Task: estimate the HSEsol result for Cs2BiInBr6 (P2_1/c).
Answer: volume 40 Å^3/atom